Simulation summary

Calculations on TiSnS3Se in No. 156 with LDA+U yield a calculated E_LUMO − E_HOMO of 0.124 eV. Calculations on LiSc2Pt in No. 225 with SCAN yield an electronic DOS in a window of about ±0.4 eV centered on the Fermi energy of 0.623 states/eV per atom. With PBEsol, we obtain for a neutral Mn vacancy (VMn) in manganese selenate in No. 63 (supercell of 36 atoms) (remark: not the ground state) a total magnetization of the cell of 23 μ_B and a largest on-site spin moment of 3.829 μ_B. With PBEsol, we obtain for a P-on-Si substitution (PSi) (site 1 of 15) in GeSi15 in No. 156 (sublattice concentration 1/45) a ΔE_sub of 0.2 eV.